We ran r2SCAN+rVV10 on an unsupported (0001) slab of corundum-type α-Al2O3 (space group R-3c) containing 5 cation layers (indices in the a, b, c = 4.8, 4.8, 13.0 Å setting, adsorbate-free) (remark: not checked against measurements) and found that its surface stress along the 4.75 Å cell edge (tensile positive) is -4.42 N/m, its tension-positive surface stress at right angles to the cell's 4.75 Å side is -4.42 N/m and its shear surface stress abs(f_12) (axis 1 along the 4.75 Å lattice vector) is 0.00 N/m.